Simulation summary

When AlBP2 (P-4m2) (+2% uniaxial strain along [100]) is calculated with LDA (VWN), the calculated minimum direct band gap is 0.420 eV.
We ran GGA-PBEsol on antifluorite Li2Se and found that its calculated minimum direct band gap is 3.354 eV.